Calculated properties

When a T-phase (P42/nmc) Hf$_{0.5}$Zr$_{0.5}$O$_{2}$ (112) film with 16 layers of metal ions and vacuum on both sides (3.6 x 3.6 x 5.2 Å reference cell for hkl, interleaved Hf and Zr planes, uncovered surfaces) is calculated with r2SCAN+rVV10 (remark: not checked against measurements; it may have no barrier to the lower form; only metastable; the k-mesh can miss a band edge), the mean ionization potential (IP) of the top and bottom surfaces is 6.53 eV, the electron affinity averaged over both surfaces is 2.42 eV and the theoretical energy band gap (counting any surface states) is 4.10 eV.
We ran HSE06 on r2SCAN+rVV10 geometries on an m-HfO$_{2}$ (100) slab in vacuum (P21/c, 6 cation layers) (each surface carrying 2 added NH$_{3}$ per 27 Å²) (remark: this method missed its lab check; sensitive to the arrangement of H; the k-mesh can miss a band edge) and found that its mean bulk-based ionization potential (IP) of the top and bottom surfaces is 5.10 eV.
We ran one-shot HSE06 on r2SCAN+rVV10 orbitals and geometries on an m-ZrO$_{2}$ (110) slab in vacuum (P21/c, 8 cation layers) (top and bottom surfaces each with 1 × (3 O exchanged for 2 N) per 39 Å² cell) (remark: this method missed its lab check; the k-mesh can miss a band edge) and found that its mean bulk-based ionization potential (IP) of the top and bottom surfaces is 6.62 eV.